First-principles data

PBEsol ΔSCF on r2SCAN+rVV10 geometries predicts that a C atom (in C2F3O2; bonded to 2 O and C) of the adsorbed product of the step OH* + CF3COOH → O2CCF3* + H2O on hydroxylated (-111) surface of monoclinic HfO2 with 2.3 terminal and 2.3 bridging OH groups per nm² (surface concentration Γ = 0.76 nm⁻²) (remark: not checked against measurements; the product may have lower forms; less sure, as electrons probably drifted into a level that the hole pulls down) has a C 1s binding energy shift relative to C bonded to 2 O and C in gas-phase CF3COOH of -2.25 eV. HISS gives W incorporated on the Zr sublattice in baddeleyite (zirconia) (total magnetic moment 1 μB for q = +1 and 2 μB for q = 0) (remark: the host also self-traps holes; such barriers missed their lab check, and real ones can be far lower) an E_b (Marcus), hole capture, q = 0 of 1.97 eV. r2SCAN+rVV10//rev-vdW-DF2 gives CC(O)CHCO(a) → OCCHCO(a) + C(a) on the ruthenium (10-11) surface (remark: not checked against measurements) a reaction energy for separately adsorbed reactants and products of -0.93 eV. RPBE gives Pt_6 cluster on the clean Ti-terminated TiN(111) surface (lowest-energy structure found, unreacted with the surface) (remark: the same calculation in r2SCAN+rVV10 missed its lab check; a larger cell may hold a lower, longer shape; the slab's magnetism may be an artefact; a cluster came too near its periodic image) a −E_form per atom of the adsorbed cluster, relative to isolated adatoms (positive = stable) of 0.02 eV, a detachment energy of one atom to an isolated adatom of -0.35 eV, an E_f/atom, referenced to the bulk metal of -1.36 eV, an E_b/n relative to isolated gas-phase atoms (positive = bound) of 6.19 eV, a binding energy relative to separate adsorbed clusters of 4 and 2 atoms (positive if bound) of -0.23 eV and a binding energy relative to separate adsorbed clusters of 3 and 3 atoms (positive if bound) of -0.17 eV. r2SCAN predicts that N incorporated on the O sublattice neighboring Si incorporated on the Hf sublattice in HZO (No. 7) (polar orthorhombic phase, Hf and Zr in alternate (001) planes, charge -1, on the O site with 2 Hf at 2.12 to 2.24 Å and 2 Zr at 2.15 to 2.26 Å, atom: Hf with 6 O at 2.03 to 2.29 Å and 1 N at 2.23 Å, 2.2 Å from the defect) has a ground-state Bader charge of Hf of 2.63 e and a Bader charge difference Δq of Hf (defective minus pristine crystal) of -0.03 e. ωB97X-D3(BJ) predicts that the reactant-side complex (gas-phase ligand exchange, NbF5 + Al(CH3)2Cl → NbClF4 + Al(CH3)2F) (spin multiplicity 1) has an entropy change from the isolated reactants at 298 K and 1 bar of -182.5 J/(mol K), a bond length d_Nb–C of the additional bond between the two reacting species of 2.35 Å, an order of the additional niobium-carbon bond between the two reacting species from Mayer analysis of 0.71 and an overall charge on the first reactant's atoms by Hirshfeld (stockholder) partitioning of -0.02 e. PBEsol gives polar orthorhombic (Pca21) HfO2 with La on 6.25% of the cation sites and compensating vacancies on 1.56% of the O sites ((001) film at +1% biaxial strain, one quasi-random Hf30La2O63 cell, single domain, axis 1 the long one and 3 along the polarization as counted from fluorite) (remark: not checked against measurements) an elastic stiffness C44 of 83 GPa, an elastic stiffness C55 of 70 GPa and an elastic stiffness C66 of 103 GPa. r2SCAN+rVV10 gives the reaction [C5H7O2]* + HfCl4 → Cl* + [C5H7O2]HfCl3* at a full inhibitor layer of acetylacetone (enol) (bound by Hacac + OH* → C5H7O2* + H2O; 2.0 per nm²), less one molecule per cell, on a-TiO2 (4.1 OH/nm²) (1.46 nm² supercell) (remark: not checked against measurements; from a constrained structure, not a true saddle; one patch of a glass that a learned potential made) a transition-state energy relative to the separated reactants of -1.08 eV and an E_a from the adsorbed state of 0.61 eV. r2SCAN ΔSCF on r2SCAN+rVV10 geometries gives an N atom (in C8H24N4Ta; bonded to 2 C and Ta; accepting an H bond from O; one of 4 alike) of reacted Ta(NMe2)5 (split into C8H24N4Ta (on O) and C2H6N (on Si)) on dried a-SiO2 slab with a free OH coverage of 1.4 nm⁻² and strained Si exposed at the surface (surface concentration Γ = 0.69 nm⁻²) (remark: its lab check passed, but had no case like this; one small patch, and a learned potential made the glass; the surface is metastable, as it has a lower form; other products may be lower) a N 1s BE (vs. E_vac of the adsorbate-free surface, one-point calibration to experiment) of 403.48 eV. ωB97X-D3(BJ) gives gaseous W((CH3)3CNH)Cl4 a dipole moment μ of 4.05 D. ωB97X-D3(BJ) gives gaseous YCl3(SMe2)⁺ (doublet, cation of: trichloro(dimethyl sulfide)yttrium) a zero-point energy of 2.195 eV. r2SCAN ΔSCF gives an O atom (of a hydroxyl; neighbours Ga at 1.84 Å (which has 5 O), Zn at 1.95 Å (4 O); H at 0.962 Å; 0.96 Å from the defect) at interstitial H (charge -1; as a hydroxyl; nearest metals Ga at 2.4 Å, Zn at 2.5 Å, Ga at 2.7 Å, In at 2.9 Å and Zn at 3.0 Å) in low-density non-crystalline InGaZnO4 (mass density 5.53 g/cm³) (remark: a learned potential made the glass; metals trap two of the electrons, and in HSE06 such forms are almost never as stable as charge +1; includes a lasting rearrangement of the glass; without the cell's charged background, about 0.2 eV higher per unit of positive charge) an O 1s core-level shift (CLS) from the mean O binding energy in the pristine film of 1.50 eV.